DFT results

crystal	symmetry	system	theory	remark	result
PdIrHf$_{2}$	-	(001)-oriented slab, about 9 Å thick, orientation given in the ordered crystal's axes, with nickel in place of the outermost iridium	r²SCAN	-	calculated band-gap energy 0.00 eV
ZnCd$_{3}$O$_{4}$	Pmn2$_{1}$	mercury atom occupying a zinc lattice site, on 1 of 4 sublattice sites	PET-OMat-S (machine-learned potential)	-	substitution energy E$_{sub}$ 2.60 eV
Sn$_{2}$Au$_{3}$Pd$_{2}$	C2/m	(0 1 0) facet, 8.7 Å thick film	vdW-DF3-opt2	-	E$_{vac}$ − E$_{F}$ 4.88 eV
SnCdAg$_{2}$Te$_{2}$SSe	P1	-	HSE06	-	formation enthalpy -0.37 eV atom⁻¹
TaLi$_{7}$O$_{6}$	R3	rhenium atom occupying a tantalum lattice site, on 1 of 4 sublattice sites	r²SCAN	doubtful	max. atomic spin moment m$_{s}$ 1.088 μ_B
Cu2ZrSTe2	P-1	-	r²SCAN	-	calculated maximum gap around the Fermi energy 0.381 eV; calculated HOMO-LUMO energy gap ΔE$_{HL}$ 0.381 eV
RhPtGe2	Pmn21	(010) surface, 11.1 Å film	r2SCAN+rVV10	-	electronic density of states near the Fermi level (within about 0.2 eV) 0.526 states/eV per atom
VTiN	P2$_{1}$/c	(0 0 1) facet, 8.6 Å thick film	r²SCAN	-	calculated band-gap energy 0.00 eV
Mg$_{9}$Si$_{5}$	P6$_{3}$/m	gold atom occupying a silicon lattice site (site 3 of 3), on 1 of 10 sublattice sites	r²SCAN	-	lattice parameter a 7.239 Å; lattice constant c 11.95 Å; doped-site bond distance d$_{avg}$, averaged over the 9 nearest neighbours 2.805 Å; relative change in volume per atom -0.062 %
Al$_{2}$GaN$_{3}$	P31m	neutral aluminum vacancy defect (site 2 of 2), 36-atom supercell, referenced to the pure elements	r2SCAN+D4	doubtful: it includes the strain energy of another functional's geometry	energy of formation 9.62 eV
Ga$_{6}$Te$_{5}$Se	-	mercury atom occupying a gallium lattice site (site 2 of 6) in a sheet, on 1 of 18 sublattice sites	mBEEF	doubtful	electron affinity χ 5.18 eV
CoSmSb$_{2}$	P4/nmm	(1 0 0) facet, 6.4 Å thick film	PET-OMat-S (machine-learned potential)	-	surface energy γ 0.85 J m-2
AlTlSe$_{2}$	I4/mcm	-	PBEsol	-	formation enthalpy -0.70 eV atom⁻¹
Ga$_{5}$N$_{2}$P$_{2}$Sb	Cm	-	PBEsol	-	lattice parameter a 6.304 Å; lattice constant b 3.639 Å; lattice constant c 15.72 Å
WFeBa$_{2}$O$_{6}$	Fm$\bar{3}$m	bismuth atom occupying an iron lattice site, on 1 of 4 sublattice sites	WC	-	electronic density of states near the Fermi level (within about 0.4 eV) 0.239 states/eV per atom; spin polarisation near the Fermi level -97.78 %; net spin magnetic moment per cell 11 μ_B; max. atomic spin moment m$_{s}$ 3.597 μ_B
Bi2Te3-type In$_{2}$Te$_{3}$	R$\bar{3}$m	-	HSE06+D3(BJ)	-	electronic density of states near the Fermi level (within about 0.4 eV) 0.192 states/eV per atom